Simulation summary

Crystal & Symmetry & measured & Theory & Result \\
\hline
C10H8N2S2 & C2221 & - & r2SCAN+rVV10 shifted to the HSE06 gap & refractive index at 589 nm (along a) 2.05; refractive index at 589 nm (along b) 1.89; refractive index at 589 nm (along c) 1.92 \\
monoclinic PbInClF$_2$ & P2$_1$/m, #11 & - & r2SCAN+rVV10 shifted to the HSE06 gap & refractive index at 589 nm (at 33° from c) 2.10; refractive index at 589 nm (at 48° from a) 2.14; refractive index at 589 nm (along b) 2.16 \\
C16H12N8S2 & P-1 & - & r2SCAN+rVV10 shifted to the HSE06 gap & refractive index at 589 nm (at 21° from b) 1.79; refractive index at 589 nm (at 43° from c) 2.14; refractive index at 589 nm (at 48° from c) 2.47 \\
monoclinic ScSe$_2$ & C2/m, #12 & - & r2SCAN shifted to the HSE06 gap & refractive index at 589 nm (along b) 3.15; refractive index at 589 nm (at 33° from c) 3.27; refractive index at 589 nm (at 28° from a) 4.06 \\
rhombohedral GeSb$_2$Te$_4$ & R3m, #160 & GeSb2Te4 (amorphous): refractive index = 4.1 (film, at 650 nm); GeSb2Te4 (rock salt, Fm-3m): refractive index = 3.6 (film, at 650 nm, metastable crystalline) & r2SCAN+rVV10 shifted to the HSE06 gap & refractive index at 589 nm (across c) 4.37; refractive index at 589 nm (along c) 6.26 \\
monoclinic BaAgAsS$_3$ & C2/m, #12 & - & r2SCAN+rVV10 shifted to the HSE06 gap & refractive index at 589 nm (at 20° from c) 2.69; refractive index at 589 nm (along b) 2.78; refractive index at 589 nm (at 43° from a) 2.99 \\
rhombohedral MgMnSc$_2$O$_6$ & R$\bar{3}$, #148 & - & r2SCAN+U shifted to the HSE06 gap & refractive index at 589 nm (across c) 2.19; refractive index at 589 nm (along c) 2.20 \\
Sr3O2I2 & C2/m & - & r2SCAN+rVV10 shifted to the HSE06 gap & refractive index at 589 nm (perpendicular to the bc plane) 1.91; refractive index at 589 nm (along b) 1.96; refractive index at 589 nm (along c) 1.99 \\
monoclinic K$_2$MoI$_2$Cl$_4$ & C2/m, #12 & - & r2SCAN+U+rVV10 shifted to the HSE06 gap & refractive index at 589 nm (at 11° from c) 2.08; refractive index at 589 nm (along b) 2.09; refractive index at 589 nm (at 44° from a) 2.20 \\
triclinic In$_2$CrF$_5$ & P$\bar{1}$, #2 & - & r2SCAN+U shifted to the HSE06 gap & refractive index at 589 nm (nearly perpendicular to the ab plane) 2.08; refractive index at 589 nm (at 39° from a) 2.18; refractive index at 589 nm (at 30° from b) 2.43 \\
triclinic C$_8$H$_{15}$N$_5$O$_8$ & P$\bar{1}$, #2 & - & r2SCAN+rVV10 shifted to the HSE06 gap & refractive index at 589 nm (at 31° from b) 1.48; refractive index at 589 nm (at 41° from a) 1.71; refractive index at 589 nm (at 26° from c) 1.76 \\
C6H5Cl2NaO4S & P21/c & - & r2SCAN+rVV10 shifted to the HSE06 gap & refractive index at 589 nm (at 37° from a) 1.64; refractive index at 589 nm (along b) 1.74; refractive index at 589 nm (at 53° from c) 1.87 \\
monoclinic C$_2$H$_9$N$_4$O$_4$P & Cc, #9 & - & r2SCAN+rVV10 shifted to the HSE06 gap & refractive index at 589 nm (along b) 1.53; refractive index at 589 nm (at 21° from c) 1.67; refractive index at 589 nm (at 14° from a) 1.70 \\
triclinic C$_2$H$_8$Cl$_3$CuN & P$\bar{1}$, #2 & - & r2SCAN+rVV10 shifted to the HSE06 gap & refractive index at 589 nm (at 31° from c) 1.64; refractive index at 589 nm (at 5° from a) 1.80; refractive index at 589 nm (at 34° from b) 1.84 \\
Ac2O2Se & P-3m1 & - & r2SCAN shifted to the HSE06 gap & refractive index at 589 nm (across c) 2.22; refractive index at 589 nm (along c) 2.26 \\
BaAgMgF6 & C2/m & - & r2SCAN shifted to the HSE06 gap & refractive index at 589 nm (at 47° from c) 1.51; refractive index at 589 nm (at 18° from a) 1.66; refractive index at 589 nm (along b) 1.70 \\
monoclinic RbBaInP$_2$ & C2/m, #12 & - & r2SCAN+rVV10 shifted to the HSE06 gap & refractive index at 589 nm (along a) 3.06; refractive index at 589 nm (along b) 3.13; refractive index at 589 nm (perpendicular to the ab plane) 3.36 \\
Na2CaCeTe4 & P2/m & - & r2SCAN+rVV10 shifted to the HSE06 gap & refractive index at 589 nm (at 30° from c) 3.28; refractive index at 589 nm (along b) 3.80; refractive index at 589 nm (at 11° from a) 3.88 \\
monoclinic Ba$_2$FeAs$_2$O$_6$ & C2/m, #12 & - & r2SCAN+U shifted to the HSE06 gap & refractive index at 589 nm (along c) 1.90; refractive index at 589 nm (along a) 1.98; refractive index at 589 nm (along b) 1.98 \\
orthorhombic BaZnMnTe$_3$ & Cmcm, #63 & - & r2SCAN+rVV10 shifted to the HSE06 gap & refractive index at 589 nm (along a) 3.12; refractive index at 589 nm (along b) 3.04; refractive index at 589 nm (along c) 3.22 \\
Na2CuCoF6 & P21/c & - & r2SCAN+U shifted to the HSE06 gap & refractive index at 589 nm (along b) 1.49; refractive index at 589 nm (at 19° from a) 1.50; refractive index at 589 nm (at 16° from c) 1.53 \\
monoclinic Cs$_3$La$_2$YTe$_6$ & C2/m, #12 & - & r2SCAN+rVV10 shifted to the HSE06 gap & refractive index at 589 nm (perpendicular to the ab plane) 2.56; refractive index at 589 nm (along b) 2.75; refractive index at 589 nm (along a) 2.76 \\
triclinic C$_{32}$H$_{16}$I$_2$N$_8$Sn & P$\bar{1}$, #2 & - & r2SCAN+rVV10 shifted to the HSE06 gap & refractive index at 589 nm (at 35° from c) 0.65; refractive index at 589 nm (at 16° from b) 0.89; refractive index at 589 nm (at 27° from a) 1.76 \\
orthorhombic SrCaMnSe$_3$ & Cmcm, #63 & - & r2SCAN+rVV10 shifted to the HSE06 gap & refractive index at 589 nm (along a) 2.47; refractive index at 589 nm (along b) 2.41; refractive index at 589 nm (along c) 2.46 \\
tetragonal CaSnSe$_2$ & P4/nmm, #129 & - & r2SCAN+rVV10 shifted to the HSE06 gap & refractive index at 589 nm (across c) 4.86; refractive index at 589 nm (along c) 3.47 \\
monoclinic Ag$_2$Mg$_3$Cl$_8$ & C2/m, #12 & - & r2SCAN shifted to the HSE06 gap & refractive index at 589 nm (nearly perpendicular to the ab plane) 1.76; refractive index at 589 nm (along b) 1.78; refractive index at 589 nm (at 9° from a) 1.79 \\
LaCdPO & R-3m & - & r2SCAN shifted to the HSE06 gap & refractive index at 589 nm (across c) 2.99; refractive index at 589 nm (along c) 3.11 \\
RaPb(SO4)2 & Pmc21 & - & r2SCAN shifted to the HSE06 gap+SOC & refractive index at 589 nm (along a) 1.81; refractive index at 589 nm (along b) 1.82; refractive index at 589 nm (along c) 1.82 \\
monoclinic BaYCuTe$_3$ & P2$_1$/m, #11 & - & r2SCAN+rVV10 shifted to the HSE06 gap & refractive index at 589 nm (at 37° from a) 2.98; refractive index at 589 nm (along b) 3.17; refractive index at 589 nm (at 52° from c) 3.26 \\
monoclinic Ca$_2$PaScBi$_4$ & P2/m, #10 & - & r2SCAN+rVV10 shifted to the HSE06 gap & refractive index at 589 nm (along a) 2.93; refractive index at 589 nm (along b) 3.57; refractive index at 589 nm (perpendicular to the ab plane) 3.51 \\
RbSrSbS4 & P21/m & - & r2SCAN+rVV10 shifted to the HSE06 gap & refractive index at 589 nm (at 33° from c) 2.14; refractive index at 589 nm (along b) 2.19; refractive index at 589 nm (at 15° from a) 2.20 \\
monoclinic Rb$_2$Tm$_2$PuS$_6$ & C2/m, #12 & - & r2SCAN+rVV10 shifted to the HSE06 gap & refractive index at 589 nm (nearly perpendicular to the ab plane) 2.08; refractive index at 589 nm (at 36° from a) 2.34; refractive index at 589 nm (at 36° from b) 2.40 \\